Task: estimate the MACE-MPA-0 (machine-learned potential) result for scandium cobalt gallium germanide (Sc2CoGaGe) [C2/m, No. 12] (-1.5% uniaxial strain parallel to [100]).
Answer: average volume per atom 17.1 A^3/atom

Task: estimate the HSE result for NaLiGeTeO6 [R3, No. 146].
Answer: calculated band gap 5.20 eV

Q: What does r²SCAN give for Sc6BC [P2/m, No. 10] ((001) biaxial strain, ε = +1.6%)?
A: The D(E) averaged from about 0.2 eV below to about 0.2 eV above EF is 1.087 states/eV per atom, the E_strained − E_unstrained is 5.213 meV/atom and the ⟨σ∥⟩ (tension positive) is 2.532 GPa.

Task: estimate the optB86b-vdW result for magnesium silver bismuth antimonide (Mg4Ag4Bi3Sb) [I4mm, No. 107].
Answer: calculated band gap 0.00 eV

Task: estimate the r²SCAN result for Cu2ZnGeS4 [Ama2, No. 40].
Answer: average volume per atom 18.9 A^3/atom

Task: estimate the HISS+SOC result for In2GaAlAs4 [I-42m].
Answer: calculated band gap 1.28 eV

Q: What does HSE give for Zn2SnPbAs2Sb2 [Ama2, No. 40] (remark: doubtful: it includes the strain energy of another functional's geometry)?
A: The energy relative to the C2 ordering is 11.44 meV/atom.

Q: What does HISS give for MnCo6 [C2/m]?
A: The D(E) averaged from about 0.2 eV below to about 0.2 eV above EF is 0.196 states/eV per atom, the DOS spin polarization near EF is 3.43 % and the largest atomic spin magnetic moment is 3.723 μB.

Task: estimate the HSE result for molybdenum zirconium vanadium sulfide (MoZrVS6) [P3m1, No. 156].
Answer: magnetic moment 0.12 μB per atom

Task: estimate the r2SCAN+D3(BJ) result for TiSHCl [R3m].
Answer: calculated Eg^dir 1.607 eV

Q: What does PET-MAD-S 1.6+D3(BJ) (machine-learned potential) give for mercury gallium chloride (HgGaCl4) [P-1, No. 2] (4 GPa)?
A: The average volume per atom is 22.8 A^3/atom.

Task: estimate the HSE result for Ba4Au2SbP [P2/m, No. 10] (keeping the Ba4Au2AsP lattice).
Answer: calculated Eg^dir 0.322 eV